Simulation summary

Q: What does PET-OMat-S (machine-learned potential) give for C replacing N (site 5 of 6) in monoclinic Mo$_7$CrN$_8$ [#8] (1 in 16)?
A: The substitution energy E$_{sub}$ is 0.96 eV.

Q: What does DFT-PBE give for Pb replacing Ga (next to 1 As and 3 Sb) in trigonal Ga$_2$AlAs$_2$Sb [#156] (1 in 8) (remark: doubtful)?
A: The substitution energy E$_{sub}$ is 1.48 eV.